Crystal; Symmetry; Theory; Result
MgPtF6; R-3; r2SCAN; "κL along a at 300 K (BTE, r2SCAN) 9.12 W/(m·K); κL along b at 300 K (r2SCAN, phonon BTE) 9.12 W/(m·K); c-axis lattice thermal conductivity at 300 K from the Boltzmann transport equation with r2SCAN 12.67 W/(m·K); Λ at κ_cum/κL = 0.5 (r2SCAN phonon BTE, 300 K) 35.9 nm; isotropic average of the lattice thermal conductivity tensor at 300 K without isotopic disorder (phonon Boltzmann equation, r2SCAN meta-GGA) 10.33 W/(m·K); relative weight of four-phonon processes in the scattering of heat-conducting phonons at 300 K (r2SCAN Boltzmann transport) 8.3 %"
CsAg3Hg2SnAs4Te2Se10; C2; r2SCAN+rVV10; Young's modulus E 23 GPa